Simulation summary

When tetragonal Au7Cu (space group I4/mmm) is calculated with r2SCAN, the crystal density is 17.51 g/cm3, the E_hull (compound itself excluded from the hull) is 51 meV/atom and the DOS at E_F is 0.26 per eV per atom.
When beta-NaFeO2-type GaLiS2 is calculated with HSE06, the net spin moment is 0.00 Bohr magnetons per atom.
We ran r2SCAN on Cs3Au2N3 (space group C2/m) and found that its net spin moment is 0.00 Bohr magnetons per atom.
When orthorhombic K2Li14O14Zr3 (space group Immm) is calculated with G0W0 from r²SCAN, the theoretical minimum direct gap minus fundamental gap from G0W0, excluding exciton binding is 0.01 eV.
We ran PBE on monoclinic BBaF3O (space group Cc) and found that its E_f is -3.29 eV/atom.
When KPdBi2 (space group P4/nmm) is calculated with PBE, the E_f is -0.24 eV/atom.
We ran PBE on monoclinic BF6H2K (space group C2) and found that its crystal density is 1.80 g/cm3, its E_hull (compound itself excluded from the hull) is 1 meV/atom and its cohesive energy (E_coh) is 4.29 eV/atom.
When RbP2N3S (space group P21) is calculated with PBEsol, harmonic, the lowest Γ-point optical phonon frequency (PBEsol, negative if imaginary) is 62 cm⁻¹, the GGA-PBEsol frequency of the top Gamma-point phonon excluding the LO shift is 1226 cm⁻¹, the lowest cell-doubling zone-boundary phonon frequency from PBEsol (imaginary frequencies given as negative) is 10 cm⁻¹, the PBEsol minimum phonon frequency ω_min (negative if imaginary, otherwise set to 0) is 0 cm⁻¹, the maximum phonon frequency (PBEsol) is 1292 cm⁻¹ and the average phonon frequency (PBEsol) is 468 cm⁻¹.
We ran r²SCANh on CrS (space group P4/nmm) and found that its theoretical direct band gap is 1.21 eV and its crystal density is 3.42 g/cm3. Experiment gives CrS (phase not stated) a density of 4.09 g/cm³.
When monoclinic AlBO8P2 (space group C2) is calculated with r2SCAN, the atomic volume is 11.7 Å^3/atom.
We ran r2SCAN on tetragonal Co5FeSi2 (space group P4/mmm) and found that its E_f is -0.33 eV/atom.
When hexagonal B2Co3Dy (space group P6/mmm) is calculated with PBE, the crystal density is 9.20 g/cm3, the E_hull (compound itself excluded from the hull) is -18 meV/atom and the DOS at E_F is 0.52 per eV per atom.
When triclinic BLiO3Pb (space group P-1) is calculated with HSE06, the theoretical direct band gap is 4.50 eV.
When hexagonal KNaSSe (space group P6_3mc) is calculated with derived from HSE06 under pressure (with r²SCAN+rVV10's cells and pressures), the absolute value of dE_g/d ln V in HSE06 is 0.07 eV.
When triclinic ClFO2 (space group P1) is calculated with HSE06, the theoretical bandgap energy is 5.40 eV.
When orthorhombic AlSi2Tm2 (space group Immm) is calculated with PBE, the bulk modulus is 92 GPa.
We ran r2SCAN on hexagonal Cu6LaSr2 (space group P6/mmm) and found that its crystal density is 5.95 g/cm3, its cohesive energy (E_coh) is 3.50 eV/atom and its DOS at E_F is 0.622 per eV per atom.
We ran PBEsol on tetragonal GaNaPRh2 (space group I4mm) and found that its constant-volume pressure rise per kelvin at 300 K from DFT-PBEsol is 3.35 MPa/K.
We ran HSE06 on half-Heusler LuPdSb (space group F-43m) and found that its net spin moment is 0.00 Bohr magnetons per atom.
When Zn2Ni3ScO8 (space group R-3m) is calculated with r2SCAN, the net spin moment is 0.21 Bohr magnetons per atom.
We ran a learned potential, which relaxed it where DFT didn't on monoclinic InLu3Se6 (space group P2_1/m) and found that its volume of the structure optimised with an ML potential alone is 24.61 Å^3/atom, its formation energy after relaxation with a machine-learned potential only is -1.708 eV/atom and its ML-potential energy above competing phases at the potential's own optimised structure is 59 meV/atom.
When orthorhombic Li4O8Ti3 (space group F222) is calculated with r2SCAN, the crystal density is 3.54 g/cm3, the E_hull (compound itself excluded from the hull) is 45 meV/atom and the cohesive energy (E_coh) is 5.79 eV/atom.
We ran r²SCAN+rVV10 on monoclinic I2N2NbY (space group C2/m) and found that its crystal density is 5.15 g/cm3 and its cohesive energy (E_coh) is 5.36 eV/atom.
We ran r²SCAN+rVV10 on Hf3TaAs2Te3 (space group R3m) and found that its crystal density is 9.79 g/cm3, its cohesive energy (E_coh) is 5.48 eV/atom and its DOS at E_F is 0.34 per eV per atom.